NbPO5 in P4/nmm, started as P4/n by rSCAN (remark: doubtful: it includes the strain energy of another functional's geometry) → enthalpy of formation -2.76 eV atom⁻¹
PbGeO$_2$ in Cm, #8 by rev-vdW-DF2 → enthalpy of formation -1.18 eV atom⁻¹